When vacancy-assisted K migration in nickel monoaluminide (NiAl) (Pm-3m, #221) (occupying the Ni lattice site, associated with a missing Ni atom) is calculated with PBEsol on r²SCAN geometries (remark: not checked against measurements; an upper bound; activation energies built on it missed their lab check), the activation energy for migration in three dimensions is 2.73 eV and the highest transition-state energy among the impurity hops, referenced to the ground-state impurity–vacancy complex is 0.29 eV.
When an O vacancy with added 2 F (charge 0; 2.3 Å into the amorphous Al2O3 from the interface; nearest its centre are F at 1.0 Å, F at 1.3 Å and Al at 1.6 Å) in a stack of amorphous InGaZnO<sub>4</sub> with an amorphous Al<sub>2</sub>O<sub>3</sub> overlayer is calculated with PBEsol on HSE06 geometries (remark: atoms' shifts narrowly missed their lab check; one small model of the interface), the defect-induced initial-state ΔE<sub>B</sub>(O 1s) for one atom at a distance of 3.4 Å from the defect center is 0.18 eV, the defect-induced initial-state ΔE<sub>B</sub>(O 1s) for one atom at a distance of 3.5 Å from the defect center is 0.08 eV, the defect-induced initial-state ΔE<sub>B</sub>(Al 2p) for one atom at a distance of 3.7 Å from the defect center is -0.22 eV, the defect-induced initial-state ΔE<sub>B</sub>(O 1s) for one atom at a distance of 3.7 Å from the defect center is -0.20 eV, the defect-induced initial-state ΔE<sub>B</sub>(O 1s) for one atom at a distance of 3.8 Å from the defect center is -0.50 eV and the defect-induced initial-state ΔE<sub>B</sub>(Ga 2p) for one atom at a distance of 4.0 Å from the defect center is 0.11 eV.